YNiO3 (P21/c) was studied in r2SCAN+U, where its maximum magnetic moment on an individual atom equals 1.48 Bohr magnetons, its μ_0M equals 0.22 T and its energy of the lowest non-ferromagnetic order relative to the ferromagnetic state equals 29 meV per magnetic atom. In experiments on YNiO3 (P21/c), the ordered moment is 1.4 μB (monoclinic perovskite, for Ni, Ni2+ site of charge-disproportionated structure).
Within r2SCAN+U, Cr(SO4)Cl (C2/c) is found to have a maximum magnetic moment on an individual atom of 2.45 Bohr magnetons, a μ_0M of 0.00 T and an energy of the lowest non-ferromagnetic order relative to the ferromagnetic state of -0.6 meV per magnetic atom.
Within DFT (r2SCAN), K2Sr2Ir2O9 (P-3m1) is found to have a maximum magnetic moment on an individual atom of 0.96 Bohr magnetons, a μ_0M of 0.00 T and an energy of the lowest non-ferromagnetic order relative to the ferromagnetic state of -147.7 meV per magnetic atom.
Within DFT (r2SCAN), MgMn4GeAs2 (Aem2) is found to have a maximum magnetic moment on an individual atom of 4.08 Bohr magnetons, a μ_0M of 0.00 T and an energy of the lowest non-ferromagnetic order relative to the ferromagnetic state of -370 meV per magnetic atom.
Within DFT (r2SCAN), BaLaMnO4 (I4mm) is found to have a maximum magnetic moment on an individual atom of 3.06 Bohr magnetons, a μ_0M of 0.00 T and an energy of the lowest non-ferromagnetic order relative to the ferromagnetic state of -10 meV per magnetic atom.
Within DFT (r2SCAN), TaFeCo2 (P4/mmm) is found to have a maximum magnetic moment on an individual atom of 3.15 Bohr magnetons, a μ_0M of 1.47 T, an abs(P(E_F)) of 23 % and an energy of the lowest non-ferromagnetic order relative to the ferromagnetic state of 10 meV per magnetic atom.
UPtAs (P-3m1) was studied in DFT (r2SCAN), where its maximum magnetic moment on an individual atom equals 2.55 Bohr magnetons, its μ_0M equals 0.00 T, its abs(P(E_F)) equals 0.0 % and its energy of the lowest non-ferromagnetic order relative to the ferromagnetic state equals -16 meV per magnetic atom.
Within DFT (r2SCAN), orthorhombic LiVO(PO4) is found to have a maximum magnetic moment on an individual atom of 0.71 Bohr magnetons, a μ_0M of 0.00 T and an energy of the lowest non-ferromagnetic order relative to the ferromagnetic state of -3 meV per magnetic atom.
CuNi2O4 (Fd-3m) was studied in DFT (r2SCAN), where its maximum magnetic moment on an individual atom equals 0.82 Bohr magnetons, its μ_0M equals 0.17 T and its abs(P(E_F)) equals 100 %.
Within DFT (r2SCAN), Li7Co2O7 (P-31m) (remark: the magnetic order is undecided) is found to have a maximum magnetic moment on an individual atom of 0.59 Bohr magnetons.
Within r2SCAN+rVV10, K2OsCl4F2 (I4/mmm) is found to have a maximum magnetic moment on an individual atom of 0.94 Bohr magnetons, a μ_0M of 0.00 T and an energy of the lowest non-ferromagnetic order relative to the ferromagnetic state of -6 meV per magnetic atom.
Ni2FeCl7 (C2/m) was studied in r2SCAN+rVV10, where its maximum magnetic moment on an individual atom equals 3.92 Bohr magnetons, its μ_0M equals 0.00 T and its energy of the lowest non-ferromagnetic order relative to the ferromagnetic state equals -10 meV per magnetic atom.